First-principles data

Within r2SCAN on r2SCAN+rVV10 geometries, one CH4 molecule in hydrogen-free silicon oxycarbide glass with 9 atomic percent carbon (simulated as Si42C10O64) (lowest-energy site in one cell, centered 3.49 Å from the nearest atom of the pristine glass, shortest contact H–O 2.76 Å) (remark: not checked against measurements; the glass is a bond-switching model) is found to have a solution energy (from the free gas, negative if bound) of -0.10 eV.

Within RPBE, copper at the coincidence-lattice interface of rhodium (111) with the nitrogen-terminated (111) face of TiN (Γ = 1/1.00 atoms/nm², 16:13 interface supercell, twisted by 13.9°, TiN lattice strained -0.4% and -0.4%) (remark: the same calculation in r2SCAN missed its lab check; an idealized interface, with no sites tried inside the TiN) is found to have a Rice-Wang change in the work of separation per solute atom (negative if embrittling) (solute on the TiN fracture surface) of 0.22 eV.

Within rev-vdW-DF2//r2SCAN+rVV10, the reaction Hf(NMe2)4 → Hf(NMe2)3* + NMe2* (Hf(NMe2)4 = tetrakis(dimethylamido)hafnium) at a full inhibitor layer of butanal (bound by butanal → C4H7O* + ½ H2; 3.8 per nm²) on clean Ru(0001) (surface cell area 1.57 nm²) (remark: not checked against measurements; the inhibitors move aside, over an unknown barrier) is found to have a transition-state energy (relative to the separated reactants) of 1.89 eV, an activation barrier (from the adsorbed state) of 2.53 eV, a shift of the transition-state energy by the inhibitor (inhibited less uninhibited surface, each at its best site) of 4.45 eV and a reaction energy (from the separated reactants to the adsorbed products) of 1.29 eV.

Within GGA-PBEsol, rutile-type TiO2 with 1 N and 1 F substituted on the O sublattice per 8-formula-unit cell (lowest in energy of the arrangements tried, relaxed to σ_ij = 0, Cm space group) (remark: not checked against measurements) is found to have a lowest zone-center optical phonon (24-atom cell, no LO-TO splitting) of 52 cm-1 and a highest zone-center optical phonon (24-atom cell, no LO-TO splitting) of 839 cm-1.

Within HSE06 ΔSCF on r2SCAN+rVV10 geometries, a C atom (bonded to O and Co; one of 2 alike) of intact adsorbed CoCp(CO)2 on OH-terminated amorphous Al2O3 (7.2 OH nm⁻²) (coverage 0.90 × 10¹⁴ cm⁻²) (remark: its lab check passed, but had no case like this; one small patch, and a learned potential made the glass; the surface is metastable, as it has a lower form) is found to have a core-level C 1s binding energy (from the vacuum level of the adsorbate-free surface, calibrated to one measured line) of 293.35 eV.

Cu(111) with adsorbed CH3NHCH2 was studied in optB88-vdW//rev-vdW-DF2 (remark: the same calculation in rev-vdW-DF2 missed its lab check), where its formation energy (against CH4(g), NH3(g) and H2(g)) equals 2.02 eV.

one adsorbed molybdenum atom on a dimerized Si(100)-(2×1) surface whose dimer atoms each carry a single chlorine atom was studied in HSE06+D3(BJ)//r2SCAN+rVV10 (remark: the same calculation in r2SCAN+rVV10 missed its lab check on metal adatoms; the adatom is metastable, as it's lower once it enters or rearranges the surface; it lies within the top layers, so is no ordinary adatom), where its adsorption energy from the free atom (negative if bound) equals -3.041 eV.

the reaction chain-C6* → 2 CCC* on Si-terminated TaSi2(10-12) (chain-C6: a chain of bare carbon atoms) was studied in rev-vdW-DF2 (remark: this method missed its lab check; the surface itself rearranges; a much lower path may exist), where its activation barrier from the adsorbed reactant equals 1.66 eV.